Simulation summary

Mg2Pb4Se5Te (P3m1) by PET-OMat-S (machine-learned potential) => energy of formation -0.62 eV/atom
tetragonal YTiRh2 (P4/mmm, No. 123) by vdW-DF-cx => energy of formation -0.76 eV/atom
rhombohedral BaSrZnGe (R3m, No. 160) by r2SCAN => energy of formation -0.47 eV/atom
orthorhombic GePb3C3Sn (Amm2, No. 38) by PBEsol => energy of formation 1.22 eV/atom
monoclinic BiSbAlS4Cl (Cm, No. 8) by HSE06+D3(BJ) => energy of formation -0.86 eV/atom
orthorhombic TaWNiCu (Pmmm, No. 47) by PET-OMat-S (machine-learned potential) => energy of formation 0.10 eV/atom
tetragonal TiAuIn2 (P4/mmm, No. 123) by SevenNet-0 (machine-learned potential) => energy of formation -0.17 eV/atom
cubic TiS2 (Fd-3m) by vdW-DF2 => energy of formation -1.47 eV/atom; vs measured: TiS2 (hexagonal, P-3m1): formation enthalpy -407.1 kJ/mol (298 K)
orthorhombic Nb8Sn (Fmmm, No. 69) by rev-vdW-DF2 (remark: doubtful: it includes the strain energy of another functional's geometry) => energy of formation 0.01 eV/atom
orthorhombic Fr3CsBr4F4 (Amm2, No. 38) by PET-MAD-S 1.6 (machine-learned potential) => energy of formation -2.06 eV/atom
rhombohedral Ag2CaPbBr6 (R3, No. 146) by LDA (remark: doubtful: it includes the strain energy of another functional's geometry) => energy of formation -1.18 eV/atom
rhombohedral HgInBiSe (R3m, No. 160) by PBEsol => energy of formation -0.07 eV/atom
orthorhombic AgBiS (Pnma, No. 62) by optB88-vdW (remark: doubtful: it includes the strain energy of another functional's geometry) => energy of formation -0.12 eV/atom
Mg2Pb2Se3Te (Cm) by MS0 (remark: doubtful: it includes the strain energy of another functional's geometry) => energy of formation -0.78 eV/atom
monoclinic Ca2AlGeP (P21/m, No. 11) by LAK (remark: doubtful: it includes the strain energy of another functional's geometry) => energy of formation -0.80 eV/atom
rhombohedral Rb2SnTeO6 (R3, No. 146) by r2SCAN => energy of formation -1.64 eV/atom
monoclinic B4AsP3 (Cm, No. 8) by r2SCAN => energy of formation -0.36 eV/atom
rhombohedral Zr2Pt2GeSi (R3m, No. 160) by r2SCAN => energy of formation -1.14 eV/atom
Ba2CN2O (R-3m) by HSE06 => energy of formation -1.43 eV/atom
Cr3Si-type Mo3Al by r2SCAN+SOC => energy of formation -0.26 eV/atom
hexagonal MnAu5 (P-62m, No. 189) by MS-PBEl (remark: doubtful: it includes the strain energy of another functional's geometry) => energy of formation -0.14 eV/atom
tetragonal Ni2CuGa (P4/mmm, No. 123) by RPA@r2SCAN => energy of formation -0.27 eV/atom
rhombohedral GaScSeTe2 (R-3m, No. 166) by LDA (remark: doubtful: it includes the strain energy of another functional's geometry) => energy of formation -0.74 eV/atom
Ga3BNAs3 (Cm) by r2SCAN => energy of formation -0.14 eV/atom
rhombohedral Sn3Si4C3 (R3m, No. 160) by PBEsol => energy of formation 0.59 eV/atom
tetragonal Li2GaBSe4 (I-4, No. 82) by MACE-MPA-0 (machine-learned potential) => energy of formation -0.71 eV/atom
tetragonal ZrNbMn2 (P4/mmm, No. 123) by r2SCAN => energy of formation 0.06 eV/atom
monoclinic K2ZrCl2I4 (C2/m, No. 12) by HSE06 => energy of formation -1.65 eV/atom
rhombohedral V2WTa2 (R-3m, No. 166) by SCAN (remark: doubtful: it includes the strain energy of another functional's geometry) => energy of formation 0.00 eV/atom
cubic RuNi7 (Fm-3m, No. 225) by PBEsol => energy of formation 0.08 eV/atom
rhombohedral Ir3Pd (R-3m, No. 166) by HSE06 (remark: doubtful: it includes the strain energy of another functional's geometry) => energy of formation 0.06 eV/atom
monoclinic Cd2HgZnSe4 (Cm, No. 8) by r2SCAN+D4 (remark: doubtful: it includes the strain energy of another functional's geometry) => energy of formation -0.62 eV/atom